DFT results

Calculations on the Cu-Al compound Cu3Al (space group P63/mmc, no. 194) with rSCAN (remark: doubtful: it includes the strain energy of another functional's geometry) yield a formation energy per atom of -0.19 eV per atom. As measured, Cu3Al (phase not stated) has a formation enthalpy of -16.8 kcal/mol (298 K).

Calculations on the V-Ga compound V5Ga (space group Cmmm, no. 65) with optB86b-vdW (remark: doubtful: it includes the strain energy of another functional's geometry) yield a formation energy per atom of -0.12 eV per atom.

Calculations on Cd4Hg2S4TeSe (space group P1, no. 1) with HSE06 yield a formation energy per atom of -0.57 eV per atom.

Calculations on ordered LiAl0.5In0.5Se0.5S1.5 (space group P1, no. 1) with PET-OMat-S (machine-learned potential) yield a formation energy per atom of -1.09 eV per atom.